Computed values

When Fe4Si (I4/m) is calculated with r2SCAN meta-GGA, the atomic volume is 12 Å³ per atom.
When V4O9 (Pnma) is calculated with r2SCAN+U, the calculated band gap Eg is 0.0 eV.
We ran r2SCAN+rVV10 on CaSbS2I (C2/m) and found that its mass density is 4.14 g/cc, its energy relative to the most stable decomposition products is 25 meV atom⁻¹ and its crystal binding energy relative to isolated atoms is 3.72 eV/atom.
We ran r2SCAN+U on V2SiO5 (Fddd) and found that its mass density is 3.88 g/cc and its energy relative to the most stable decomposition products is -11 meV atom⁻¹.
When Y3Ni4As4 (Immm) is calculated with r2SCAN meta-GGA, the E_f is -1.0 eV/atom.
When defect chalcopyrite manganese gallium selenide is calculated with r2SCAN meta-GGA, the shear modulus G is 21 GPa and the E-modulus is 54 GPa.
We ran PBEsol+DMFT at 600 K with a fixed double counting, paramagnetic on MnCoAl5 (Cmcm) (double counting: fixed, bands: pbesol, kelvin: 600) and found that its band gap of the paramagnetic state from DMFT is 0.0 eV, its m*/m_band (DMFT) is 1.97, its DMFT Sommerfeld coefficient per mole of formula units is 12.7 mJ/(mol K²), its largest long-time local moment (z component, paramagnetic DMFT) is 1.19 μB and its largest equal-time local moment ⟨m_z²⟩^(1/2) from dynamical mean-field theory (DMFT) is 2.25 μB.
We ran PBEsol+DMFT at 600 K with a fixed double counting, paramagnetic on L12 Fe3Ga (double counting: fixed, bands: pbesol, kelvin: 600) and found that its band gap of the paramagnetic state from DMFT is 0.0 eV, its largest long-time local moment (z component, paramagnetic DMFT) is 1.74 μB and its largest equal-time local moment ⟨m_z²⟩^(1/2) from dynamical mean-field theory (DMFT) is 2.31 μB.